| formula | method | conduction band offset ΔEc (positive if lower in the first layer) [eV] | valence band offset ΔEv (positive if lower in the second layer) [eV] | theoretical bandgap of the first layer [eV] | theoretical bandgap of the second layer [eV] |
|---|---|---|---|---|---|
| CdTe/Zn0.3125Cd0.6875Se0.125Te0.875, (001) orientation, at the in-plane lattice constant of CdTe | HSE06 with spin–orbit coupling | -0.0655 | -0.0522 | 1.27 | 1.15 |